ordered Ta0.75Nb0.25RuSb (P-43m)
functional: PBEsol
ρ: 11.05 g/cm3
avg. NN distance r_NN: 2.650 Å
a-axis lattice constant: 6.123 Å
average distance d_avg from Ta to the 4 nearest atoms: 2.650 Å
average distance d_avg from Nb to the 4 nearest atoms: 2.655 Å